optB88-vdW//rev-vdW-DF2 gives (CH3)3CN(a) → CH3C(CH2)(CH3)N(a) + H(a) on the Mo(110) surface with a preadsorbed chlorine density of 7.1 atoms/nm² (1.12 nm² cell) (remark: not checked against measurements; the layer rearranges into a higher form than its reference, and a lower one may exist) a ΔEr (each adsorbed species calculated separately) of 0.62 eV.